Calculated properties

formula & symmetry & method & remark & net spin moment [μB/atom] \\
\hline
CdCl2-type NiI$_{2}$ & R$\bar{3}$m & PBE & not the ground state & 0.7 \\